Calculated properties

r²SCAN gives a neutral Mg vacancy (site 1 of 4) in Ba3SrMg8 (P3m1) (36-atom cell) an average outward breathing displacement of the defect's nearest neighbours of 0.071 angstrom and a maximum change in position of a host atom of 0.085 angstrom. r²SCAN gives a neutral C vacancy in TlCrC2O6 (R-3) (30-atom cell) an average outward breathing displacement of the defect's nearest neighbours of 0.279 angstrom and a maximum change in position of a host atom of 0.362 angstrom. r²SCAN gives the neutral point defect V<sub>S</sub> (3-fold site) in hexagonal La<sub>4</sub>MnOS<sub>6</sub> (P6<sub>3</sub>mc, No. 186) (simulation box of 24 atoms) (remark: not the ground state) an average outward breathing displacement of the defect's nearest neighbours of 0.007 angstrom and a maximum change in position of a host atom of 0.132 angstrom. r²SCAN predicts that the neutral point defect Mn<sub>Hf</sub> in monoclinic ScHf<sub>2</sub>Mn<sub>9</sub> (C2/m, No. 12) (simulation box of 36 atoms) has an average outward breathing displacement of the defect's nearest neighbours of -0.017 angstrom and a maximum change in position of a host atom of 0.063 angstrom. r²SCAN predicts that the neutral point defect Au<sub>Ga</sub> (site 1 of 2) in orthorhombic V<sub>12</sub>AuGa<sub>3</sub> (Pmmm, No. 47) (simulation box of 32 atoms) has an average outward breathing displacement of the defect's nearest neighbours of 0.059 angstrom and a maximum change in position of a host atom of 0.079 angstrom. r²SCAN predicts that a neutral Ti vacancy (site 4 of 4) in Ti6InBi (Amm2) (32-atom cell) has an average outward breathing displacement of the defect's nearest neighbours of -0.016 angstrom and a maximum change in position of a host atom of 0.168 angstrom. r²SCAN predicts that the neutral point defect V<sub>Mg</sub> in trigonal MgZrPd (P31m, No. 157) (simulation box of 27 atoms) has an average outward breathing displacement of the defect's nearest neighbours of -0.524 angstrom and a maximum change in position of a host atom of 2.486 angstrom. r²SCAN predicts that a neutral Nb-on-Fe antisite in YNb2Fe2 (I4/mmm) (25-atom cell) has an average outward breathing displacement of the defect's nearest neighbours of 0.138 angstrom and a maximum change in position of a host atom of 0.325 angstrom.